Simulation summary

Within r²SCAN, Pb2Sc12N8S3 [No. 187] is found to have a bulk modulus B of 125 GPa.
schiavinatoite (NbBO4) was studied in r²SCAN+rVV10, where its bulk modulus B equals 286 GPa.
Within r²SCAN+rVV10, Ba3GaN3 [P21/c] is found to have a bulk modulus B of 68 GPa.
Within r²SCAN, ScMnCo [No. 63] is found to have a bulk modulus B of 99 GPa.
Mg2Si2As3P [No. 5] was studied in r²SCAN, where its bulk modulus B equals 69 GPa.
Within r²SCAN, Ni2ZnGa [P21] is found to have a bulk modulus B of 161 GPa.
Within r²SCAN+rVV10, NiSc7I12 [No. 148] is found to have a bulk modulus B of 25 GPa.
Within r²SCAN, Sr11CaGdBi11Cu12S36 [No. 6] is found to have a bulk modulus B of 52 GPa.
Na3BiO4 [P2/c] was studied in r²SCAN, where its bulk modulus B equals 69 GPa.
Ti2TaC2As2 [No. 164] was studied in r²SCAN, where its bulk modulus B equals 186 GPa.
Within r²SCAN+rVV10, ScSbO4 [No. 14] is found to have a bulk modulus B of 199 GPa.
BiFeCl4 [No. 12] was studied in r²SCAN, where its bulk modulus B equals 12 GPa.
Within r²SCAN, LiCu2BeAlTe4 [No. 62] is found to have a bulk modulus B of 46 GPa.
NaAlSiTeSe2S [P1] was studied in r²SCAN+rVV10, where its bulk modulus B equals 18 GPa.
Within r²SCAN+rVV10, Mg26SnAs18 [No. 166] is found to have a bulk modulus B of 59 GPa.
Pt3Ag3Ga [No. 187] was studied in r²SCAN, where its bulk modulus B equals 143 GPa.
Within r²SCAN, Sc7C2O6 [No. 166] is found to have a bulk modulus B of 171 GPa.
Within r²SCAN+rVV10, PbSn3(SO4)4F8 [No. 1] is found to have a bulk modulus B of 48 GPa.
Within r²SCAN, Sr3PtHf2O9 [No. 14] is found to have a bulk modulus B of 175 GPa.
monoclinic vaterite (CaCO3) [No. 15] was studied in r²SCAN, where its bulk modulus B equals 72 GPa. In experiments on CaCO3 (calcite, R-3c), the bulk modulus is 73.2 GPa.
Within r²SCAN+rVV10, RbSc7Ta2B16O2 [P-6m2] is found to have a bulk modulus B of 200 GPa.
Within r²SCAN+rVV10, Ra5Sb4Te3 [No. 164] is found to have a bulk modulus B of 33 GPa.
ZrNi4Ag [No. 216] was studied in r²SCAN, where its bulk modulus B equals 189 GPa.
Within r²SCAN, Si33C31 [No. 215] is found to have a bulk modulus B of 219 GPa.